First-principles data

According to r²SCAN+rVV10, an adsorbed copper cluster of 3 atoms on single-layer MoS2 (most stable structure located, not reacted with the substrate) (remark: this method missed its lab check) has a binding energy per atom against isolated adatoms (positive if bound) of 0.47 eV, an energy to detach one atom as an isolated adatom of 0.92 eV, an energy per atom relative to the bulk metal of 1.88 eV and a binding energy per atom against free atoms (positive if bound) of 2.25 eV.
According to PBEsol ΔSCF on r²SCAN+rVV10 geometries, a surface Al atom (bonded to 6 Ru and 4 Al, and to Al of the adsorbate; 0.1 Å below the adsorbate-free surface's top heavy atom) beside intact adsorbed AlMe2Cl on clean RuAl(110) surface (surface concentration Γ = 1.00 nm⁻²) (remark: its lab check passed, but had no case like this; its calibration, in a metal, may not carry over; at best metastable, as a reacted form is lower) has a core-level Al 2p3/2 binding energy (from the Fermi level, calibrated to one measured line) of 71.83 eV.
At the r²SCAN+rVV10 level, the reaction Mo(PhEt)2 → Mo(PhEt)* + PhEt* (Mo(PhEt)2 = bis(ethylbenzene)molybdenum) at a full inhibitor layer of butanethiol (bound by BuSH → C4H9S* + ½ H2; 5.9 per nm²), less one molecule per cell, on pristine Mo(110) (1.54 nm² periodic slab model) (remark: not checked against measurements; a structure isn't fully relaxed; from a constrained structure, not a true saddle; the inhibitors move aside, over an unknown barrier) shows a transition-state energy (relative to the separated reactants) of 8.10 eV and a shift of the transition-state energy by the inhibitor (inhibited less uninhibited surface, each at its best site) of 11.36 eV.
According to HSE06 ΔSCF on r²SCAN geometries, the O atom (of those within 4 Å) whose 1s level changes most at an O vacancy (charge 0) in amorphous In-Ga-O with In:Ga = 1:2 (remark: not checked against measurements; a learned potential made the glass; some sites include a lasting rearrangement of the glass) has a core-level O 1s binding-energy shift (relative to its element's mean in the defect-free film, mean over 9 sites) of -0.21 eV, a core-level O 1s binding-energy shift (relative to its element's mean in the defect-free film, lowest of 9 sites) of -1.12 eV, a core-level O 1s binding-energy shift (relative to its element's mean in the defect-free film, highest of 9 sites) of 0.59 eV, a scatter (1σ) of the core-level O 1s binding-energy shift (over 9 sites) of 0.48 eV, a core-level O 1s binding-energy shift (relative to its element's mean in the defect-free film, mean over the 3 sites where it's bonded to 2 In and 1 Ga) of -0.61 eV and a core-level O 1s binding-energy shift (relative to its element's mean in the defect-free film, mean over the 3 sites where it's bonded to 1 In and 2 Ga) of -0.17 eV.
According to HSE06 ΔSCF on r²SCAN+rVV10 geometries, an O atom (bonded to C and Al, and to Hf of the surface) of intact adsorbed AlMe2(OiPr) on am-HfO2 with a surface OH concentration of 6.7 per nm² (surface concentration Γ = 0.84 nm⁻²) (remark: not checked against measurements; one small patch, and a learned potential made the glass) has a core-level O 1s binding-energy shift (relative to O bonded to C and Al in gaseous AlMe2(OiPr)) of -0.88 eV.
At the B2GP-PLYP-D3(BJ)//ωB97X-D3(BJ) level, the gas-phase ion-pair formation e⁻ + GaMe(NH2) → GaMe⁺ + NH2⁻ + e⁻ (remark: not checked against measurements) shows a thermochemical threshold energy at 0 K of 9.25 eV.
According to DFT-PBEsol, aluminum at an interstitial site (Al_{i}) in MgO (Fm-3m, cubic) (in the lowest-energy configuration along its migration path) (remark: not checked against measurements) has a relaxation volume (charge +3, Fermi level at the valence band top) of 29.0 Å³ and a relaxation volume (charge +3, Fermi level at the conduction band bottom) of 58.3 Å³.
At the a collision-limit estimate on ωB97M(2)//PBE0-D3(BJ) level, the gas-phase reaction W(iPr)F5 → WF5 + iPr (remark: not checked against measurements) shows a log10 of an upper bound on the high-pressure rate constant in s⁻¹ (200 °C) of -0.5, a log10 of an upper bound on the high-pressure rate constant in s⁻¹ (300 °C) of 3.1 and a log10 of an upper bound on the high-pressure rate constant in s⁻¹ (400 °C) of 5.7.